formula; symmetry; theory; remark; result
monoclinic AgAl2Cu; Cm; PBE; without LO-TO splitting; top optical phonon 308 cm⁻¹
Hf3V2N5; Immm; r2SCAN; doubtful; net moment 0.35 μB per atom